First-principles data

PBEsol+DMFT run on Sr2IrCo (R3m) finished: largest lasting moment of a d shell in the paramagnet = 0.905 μB, largest instantaneous moment of a d shell = 1.584 μB, mass enhancement of the quasiparticles = 1.907